Q: What does r²SCAN+rVV10 give for 1T-titanium diselenide (P$\bar{3}$m1)?
A: The non-dispersion part of the exfoliation energy is 5.3 meV/Å².

Q: What does r²SCAN+rVV10 give for MnPdTe4 (C2/m)?
A: The non-dispersion part of the exfoliation energy is 11.9 meV/Å².

Q: What does r²SCAN+rVV10 give for Co$_2$TaSe$_2$ (Pnma)?
A: The non-dispersion part of the exfoliation energy is 4.8 meV/Å².